Computed values

compound	space group	system	experiment	functional	remark	result
CsTiF5	P4/mmm	-	-	DFT (PBEsol)	without LO-TO splitting	top zone-centre optical mode 608 1/cm
hafnium silicon telluride (HfSiTe)	P4/nmm	-	-	r2SCAN+rVV10	-	net magnetization 0.00 μB per atom
Sc2TcSi	Fm-3m	-	-	DFT (r2SCAN)	-	net magnetization 0.00 μB per atom
Pt4SiH2	I4/mmm	-	-	DFT (r2SCAN)	-	mean atomic volume 12.3 Å³ per atom
LiSbPoO6	P312	-	-	r2SCAN, of the electrons alone	-	refractive index (RI) 1.991; birefringence δ 0.329
NaYMgSb2	P3m1	-	-	r2SCAN+rVV10	-	ΔHf -0.82 eV per atom
CuHS	Pca21	-	-	r2SCAN+D4	-	mean atomic volume 14.9 Å³ per atom
LiCuAl6	Fm-3m	-	-	DFT (r2SCAN)	-	ρ 3.16 g/cm³; decomposition energy (negative if stable) 85 meV per atom; E_coh 3.42 eV per atom; N(EF) 0.30 per eV per atom
potassium tricyanomethanide (KC4N3)	Pmmn	-	-	r2SCAN, of the electrons alone, at long wavelengths	-	refractive index (RI) 1.522; birefringence δ 0.239
KCu4S3	Cmcm	-	KCu4S3 (tetragonal, P4/mmm): density = 4.565 g/cm³ (X-ray density)	DFT (PBE)	-	ρ 4.15 g/cm³; decomposition energy (negative if stable) 49 meV per atom; E_coh 3.41 eV per atom; N(EF) 0.33 per eV per atom
vacancy-ordered double perovskite Cs2PdBr6	Fm-3m	gap: HSE06, wavelength: 589, thickness: 500	-	r2SCAN with independent particles and HSE06's gap	-	ion-clamped dielectric constant within the independent-particle approximation (IPA) 4.71
Zr6IrBi2	P-62m	-	-	DFT (PBEsol)	-	ωln 12.3 meV; London magnetic penetration depth of the defect-free crystal 72 nm; ξ_clean 642 nm; twice the first moment of the Eliashberg function α²F(ω) 100 meV²
BaGe2F	P4/nmm	wavelength: 633, thickness: 10	-	DFT (PBEsol)	-	CIELAB chroma 12; integrated solar absorptance A_sol of an optically flat surface 52 %; light transmittance τv for a 10-nm-thick layer 49 %; energy width of the hyperbolic regime 0.63 eV
BiBrCl2	Immm	-	-	hybrid DFT (HSE06)	-	calculated minimum direct band gap 2.34 eV
Lu4PbC2Sb	P-6m2	wavelength: 633, thickness: 10	-	r2SCAN+rVV10	-	plasma energy (minimum over polarisation directions) 0.53 eV; reflectance at 633 nm 54 %; localized surface plasmon resonance quality factor −ε1/ε2 at 633 nm 0.00; lightness index L* 78; a* (redness/greenness) -2; CIELAB yellow-blue coordinate b* 6
NaAg2CoF6	Fm-3m	temperature: 300	-	PET-OMat, anharmonic (SCPH) (on a structure that the potential relaxed and DFT didn't)	-	lowest static phonon frequency in the supercell at 300 K (SCPH, machine-learned potential) -58 1/cm; static-limit frequency of the lowest-lying mode that doubles the unit cell, from SCPH at 300 K with a machine-learned force field -58 1/cm; lattice anharmonicity σ from SCPH calculations at 300 K with a machine-learned force field 0.64